DFT results

| formula | symmetry | method | remark | result |
|---|---|---|---|---|
| SnCd5S2Te4 | Cm, No. 8 | DFT (r2SCAN) | doubtful: two programs disagree under PBEsol | lattice parameter a 18.12 angstrom |
| Mg3CdSTe3 | R3m, No. 160 | B3LYP | - | calculated band-gap energy 2.74 eV |